a collision-limit estimate on CCSD(T)//PBE0-D3(BJ) run on gas-phase reaction BMe2(OtBu) → BMe(OtBu) + Me (remark: not checked against measurements) finished: log10 of an upper bound on the high-pressure rate constant in s⁻¹ (200 °C) = -26.8, log10 of an upper bound on the high-pressure rate constant in s⁻¹ (300 °C) = -18.9, log10 of an upper bound on the high-pressure rate constant in s⁻¹ (400 °C) = -13.3
r2SCAN run on added Be atom in a-SiO2, charge +2, Fermi level at mid-gap, mean over cells' lowest sites (remark: not checked against measurements; a learned potential made the glass) finished: solution energy (against bulk Be) = 1.10 eV, solution energy (against a free Be atom) = -2.69 eV
r2SCAN run on a-InGaO (In:Ga = 1:5), O atom (neighbours Ga at 1.83 Å (which has 4 O), Ga at 1.85 Å (4 O), In at 2.18 Å (5 O); 3.12 Å from the defect) at an O vacancy (charge +1; the missing O was bonded to 1 In and 2 Ga; nearest metals Ga at 2.1 Å, In at 2.1 Å, Ga at 2.6 Å, Ga at 2.9 Å and Ga at 3.4 Å) (remark: a learned potential made the glass; it may ionize in a larger cell; this form is never the stable one in HSE06) finished: net s spin on the atom (in its PAW sphere) = 0.007 electrons, net p spin on the atom (in its PAW sphere) = 0.013 electrons
DD-PBE0 run on O_i in a-InGaZnO4, at a site where it rests at charge 0 as a peroxide ion, with O bonded to Zn at 1.95 Å, Zn at 2.06 Å, and O bonded to Ga at 1.90 Å, In at 2.32 Å, Fermi level at the conduction band minimum, against ½O2 (remark: a learned potential made the glass; not checked against measurements, and a related check on crystals missed; a single hole may be bound too weakly; one site in one model) finished: formation energy (charge -1) = 0.37 eV
HSE06+rVV10 on r²SCAN+rVV10 geometries run on one Pb atom on suspended graphene with a hexa-vacancy comprising one hexagonal ring (remark: not checked against measurements; assumes that the spin changes freely; leaving the opening costs more; this method shows no barrier at that structure) finished: barrier to pass through the sheet from where it lands = -0.01 eV
PBEsol on rescaled RPBE geometries run on cubic Ni in Fm-3m, N interstitial, ferromagnetic, under 1 bar of N2, if no compound forms (remark: the same calculation in RPBE missed its lab check on heats of solution) finished: log10 of the solubility in N atoms per host atom (100 °C) = -10.4, log10 of the solubility in N atoms per host atom (400 °C) = -7.8, log10 of the solubility in N atoms per host atom (800 °C) = -6.5
HSE06 on r²SCAN+rVV10 geometries run on GaN, layered hexagonal, buckling suppressed by constraint, Gd dopant on 16.7% of cation sites, stress-free, one quasi-random Ga40Gd8N48 cell (remark: not checked against measurements) finished: energy relative to the wurtzite phase = 377.5 meV per formula unit
DD-RSH-CAM run on alpha-Ga2O3, Ti interstitial (remark: a lower state may be missing; the guest may have taken a host atom's site; this method missed its lab check on levels) finished: zero phonon line (hole capture at charge +3) = 4.18 eV, relaxation energy (hole capture at charge +3) = 1.98 eV, emission peak if radiative (hole capture at charge +3) = 2.20 eV, emission width at 300 K (hole capture at charge +3) = 0.88 eV
PBEsol on rescaled r²SCAN geometries run on cubic Al3Sc in Pm-3m, freestanding 0.71 nm thick membrane with (111) surface orientation, made, 3 atomic layers, with 3.5 H atoms/nm² adsorbed in an ordered layer on the top face, 300 K, current along [1-21] (remark: not checked against measurements) finished: ballistic conductance per width = 3.17 G₀/nm, ballistic conductance per cross-sectional area = 0.348 ×10¹⁵ S/m², ratio to the bulk's ballistic conductance per area = 0.614, ratio to the bulk's conductivity (at the same constant relaxation time) = 0.331, ratio to the clean film's ballistic conductance (along the same crystal direction) = 1.05
ωB97M-V//ωB97X-D3(BJ) run on dissociation of rearranged TeO2Br⁺ into TeOBr and O⁺ in the gas phase (remark: not checked against measurements) finished: dissociation energy at 0 K = 6.73 eV
HSE06 ΔSCF on r²SCAN+rVV10 geometries run on clean m-ZrO2(-111), N atom (bonded to H and 2 Si, and to Zr of the surface; donating an H bond to O) of intact adsorbed SiMe3(NHSiMe3), coverage 0.75 per nm² (remark: its lab check passed, but had no case like this; at best metastable, as a reacted form is lower) finished: core-level N 1s binding energy (from the vacuum level of the adsorbate-free surface, calibrated to one measured line) = 403.33 eV
HSE06 run on fluorine substituting for oxygen in amorphous indium gallium zinc oxide (In:Ga:Zn = 5:1:3), at an O site originally bonded to Ga at 1.88 Å, In at 2.16 Å, In at 2.18 Å, In at 2.23 Å, Fermi level at the conduction band minimum, against ½F2 and ½O2 (remark: a learned potential made the glass; not checked against measurements; one site in one model; includes a lasting rearrangement of the glass) finished: formation energy (charge -1) = 0.57 eV